First-principles data

Task: estimate the r²SCAN result for Sc3AsTe2 in C2/m.
Answer: L* 60, CIE 1976 a* coordinate -1, b* value -3 and C* value in CIELAB color space 3

Q: What does r²SCAN give for Sc3Np(BO3)4 in C2?
A: The Np local moment is 3.52 μB.